DFT results

## TiAg in Pm-3m
DFT (r2SCAN) results
remark: doubtful
net magnetic moment μ: 0.64 μ_B/atom

## FeCo3 in I4/mmm
DFT-PBEsol results
net magnetic moment μ: 1.81 μ_B/atom

## K2BaIrO4 in I-4m2
M06-SX results
net magnetic moment μ: 0.00 μ_B/atom

## MnRu2As in P4/mmm, 120° spin spiral
rVV10 results
net magnetic moment μ: 0.00 μ_B/atom

## Cs2FeBrF6 in I4/mmm, -2.4% uniaxial strain along [110]
rMS-RPBEl results
net magnetic moment μ: 0.30 μ_B/atom

## MnFeCu2Te4 in P-42m
hybrid DFT (HSE06) results
net magnetic moment μ: 0.10 μ_B/atom

## CrZr2NbN4 in C2/m
OFR2 results
net magnetic moment μ: 0.27 μ_B/atom

## FeGa4 in P4/mmm
DFT-PBEsol results
net magnetic moment μ: 0.29 μ_B/atom

## TiIrCo4 in F-43m
MS-B86bl results
remark: doubtful
net magnetic moment μ: 1.03 μ_B/atom

## Rb2MnCl6 in Fm-3m, ferromagnetic alignment
DFT (LDA) results
net magnetic moment μ: 0.33 μ_B/atom

## Pd6NiBi in P4/mmm
DFT (r2SCAN) results
net magnetic moment μ: 0.25 μ_B/atom

## TiN in P-6m2, in the MoN lattice
DFT-PBEsol results
net magnetic moment μ: 0.29 μ_B/atom